At the the study of adsorption in HSE06 (starting from r2SCAN+rVV10's structures) level, an Ac2MgHfTe6(010) slab in No. 14 (slab: large) shows an adsorption energy of CO by HSE06 of -0.66 eV.
At the r²SCAN level, NbNiP in No. 62 shows a calculated band gap of 0.00 eV.
At the r2SCAN+U+rVV10 level, Cu(NO3)2 in Pmc21 shows a largest atomic moment of 0.70 μB, a magnetisation of 0.00 T and a lead of parallel spins over the best other order of -15.6 meV per magnetic atom.
At the a learned potential, on a structure that the potential relaxed and DFT didn't level, Sc3Ge2Te in No. 59 shows a volume by a learned potential, on a structure that it relaxed and DFT didn't of 20.72 Å³ per atom, a formation energy by a learned potential, on a structure that it relaxed and DFT didn't of -1.001 eV per atom and an energy above rivals by a learned potential, on a structure that it relaxed and DFT didn't of 47 meV per atom.
At the r²SCAN level, NaSrPaZrO6 in P-1 shows a volume of 14.3 Å³/atom.
According to r2SCAN+DMFT at 600 K, paramagnetic, BaTi4O6 in P4/mmm (double counting: following, kelvin: 600) has a paramagnet's gap by DMFT of 0.0 eV and a mass enhancement by DMFT of 1.31.
At the r2SCAN+rVV10 level, KBi2 in No. 63 shows a formation energy of -0.23 eV/atom.
According to r²SCAN, CaRuGe3 in No. 223 has a calculated band gap of 0.00 eV.
At the RPA, on RPBE's structures level, a CuNiTe(001) slab in No. 129 (sites: 1) shows an adsorption energy of H in the RPA of 0.58 eV.
According to r2SCAN, an upper bound, Mg4Mo6O15 in Fmm2 has a depth of the polar well of 131.7 meV per atom and a barrier to reversing the polarisation of 131.7 meV per atom.
According to r²SCAN, CaBi2O6 in No. 162 has a net magnetic moment of 0.00 μB/atom.
According to r2SCAN+rVV10, CoBi3 in No. 14 has a density of 10.93 g/cm³, an energy above competing phases of 133 meV/atom, a cohesive energy of 3.02 eV/atom and a states at Fermi level of 0.51 per eV per atom.